| formula | space group | case | theory | result |
|---|---|---|---|---|
| potassium iododichloride (KICl<sub>2</sub>) | P6<sub>3</sub>/mmc | Na<sub>K</sub>, 1 out of 8 | DFT-r2SCAN | unit-cell edge length a 4.877 Å; unit-cell parameter c 15.61 Å; average nearest-neighbor distance at the 6-coordinate dopant site 2.874 Å; atomic volume change ΔΩ/Ω<sub>0</sub> -3.405 % |
| YbZn11 | I41/amd | - | DFT-r2SCAN | unit-cell edge length a 10.46 Å; unit-cell parameter c 6.707 Å |
| Si<sub>3</sub>CSn<sub>2</sub> | Cm | - | DFT-r2SCAN | unit-cell edge length a 12.66 Å; b 3.869 Å; unit-cell parameter c 5.509 Å |
| arsenious oxide (As<sub>2</sub>O<sub>3</sub>) | - | Si<sub>As</sub> (site 2 of 2) in a sheet, 1 out of 8 | DFT-HSE06 | unit-cell edge length a 4.695 Å; b 8.303 Å; thickness between the outermost atoms 2.091 Å; average nearest-neighbor distance at the 3-coordinate dopant site 1.641 Å; relative change in area per atom 0.893 % |
| aluminium diboride (AlB<sub>2</sub>) | P6/mmm | F<sub>B</sub>, 1 out of 36 | DFT-r2SCAN | unit-cell edge length a 3.013 Å; unit-cell parameter c 3.292 Å; average nearest-neighbor distance at the 3-coordinate dopant site 1.943 Å; atomic volume change ΔΩ/Ω<sub>0</sub> 2.080 % |
| Fe<sub>13</sub>Si<sub>2</sub> | C2/m | - | DFT-PBEsol | unit-cell edge length a 11.75 Å; b 3.911 Å; unit-cell parameter c 7.268 Å; theoretical density 8.075 g/cm³; average nearest-neighbor distance ⟨d<sub>NN</sub>⟩ 2.392 Å; conventional unit cell angle β 105.6 ° |
| In<sub>7</sub>P<sub>4</sub>As<sub>3</sub> | P1 | Ge<sub>P</sub> (site 4 of 4), 1 out of 8 | DFT-r2SCAN | unit-cell edge length a 4.216 Å; b 9.554 Å; unit-cell parameter c 10.43 Å; average nearest-neighbor distance at the 4-coordinate dopant site 2.610 Å; atomic volume change ΔΩ/Ω<sub>0</sub> 0.857 % |
| InGa<sub>3</sub>Al<sub>3</sub>Sb<sub>7</sub> | R3m | Si<sub>Sb</sub> (site 6 of 7), 1 out of 28 | DFT-r2SCAN | unit-cell edge length a 4.371 Å; unit-cell parameter c 75.36 Å; average nearest-neighbor distance at the 4-coordinate dopant site 2.463 Å; atomic volume change ΔΩ/Ω<sub>0</sub> -0.990 % |
| delta-Pd2Al3 | P-3m1 | W substituting for Al (6-fold site), 2.38% W | DFT-r2SCAN | unit-cell edge length a 4.224 Å; unit-cell parameter c 5.165 Å; average nearest-neighbor distance at the 6-coordinate dopant site 2.601 Å; atomic volume change ΔΩ/Ω<sub>0</sub> 0.424 % |
| Nb<sub>3</sub>Sb | Pm-3n | Zr<sub>Nb</sub>, 1 out of 24 | DFT-r2SCAN | unit-cell edge length a 5.291 Å; average nearest-neighbor distance at the 14-coordinate dopant site 3.094 Å; atomic volume change ΔΩ/Ω<sub>0</sub> 0.757 % |
| ordered CdSe<sub>0.5</sub>Te<sub>0.5</sub> | Pmc2<sub>1</sub> | - | DFT-HSE06 | unit-cell edge length a 4.496 Å; b 7.771 Å; unit-cell parameter c 7.344 Å; theoretical density 5.584 g/cm³; average nearest-neighbor distance ⟨d<sub>NN</sub>⟩ 2.710 Å; shortest interatomic distance 2.667 Å |
| Cu2ZnSnS4 | Pmn21 | I substituting for S (site 3 of 3), 1 in 16 | DFT-r2SCAN | unit-cell edge length a 7.703 Å; b 6.654 Å; unit-cell parameter c 6.385 Å; average nearest-neighbor distance at the 4-coordinate dopant site 2.812 Å; atomic volume change ΔΩ/Ω<sub>0</sub> 3.157 % |
| CuInSn | F-43m | Ga<sub>In</sub>, 12.5% Ga substitution | DFT-r2SCAN | unit-cell edge length a 6.323 Å; average nearest-neighbor distance at the 4-coordinate dopant site 2.664 Å; atomic volume change ΔΩ/Ω<sub>0</sub> -1.194 % |
| GaAl<sub>2</sub>P<sub>3</sub> | P6<sub>3</sub>mc | Te<sub>P</sub> (next to 4 Al), 1 out of 18 | DFT-r2SCAN | unit-cell edge length a 3.880 Å; unit-cell parameter c 19.18 Å; average nearest-neighbor distance at the 4-coordinate dopant site 2.665 Å; atomic volume change ΔΩ/Ω<sub>0</sub> 2.111 % |
| CrSnO<sub>4</sub> | I-4m2 | - | DFT-r2SCAN | unit-cell edge length a 3.795 Å; unit-cell parameter c 10.07 Å; theoretical density 5.375 g/cm³; average nearest-neighbor distance ⟨d<sub>NN</sub>⟩ 1.941 Å; shortest interatomic distance 1.931 Å |
| LaTaN<sub>2</sub>O | Pmc2<sub>1</sub> | Ca<sub>La</sub> (8-fold site), 1 out of 8 | DFT-r2SCAN | unit-cell edge length a 8.118 Å; b 5.708 Å; unit-cell parameter c 5.702 Å; average nearest-neighbor distance at the 8-coordinate dopant site 2.711 Å; atomic volume change ΔΩ/Ω<sub>0</sub> -0.856 % |